Computed values

With rVV10, we obtain for SnPt3Se8 (C2/m) (remark: without LO-TO splitting) a highest optical phonon frequency at Γ of 209 cm⁻¹.